Computed values

With r²SCAN+D3(BJ), we obtain for a two-dimensional (2D) nanosheet of HfTi$_2$Se$_6$ (space group #162) (2 layers) an electron affinity of 5.42 eV.

Calculations on the (11-20) surface of LaAuAsH (space group #156) (13.0 Å film) with PBEsol+D3(BJ) yield an electron affinity of 3.83 eV.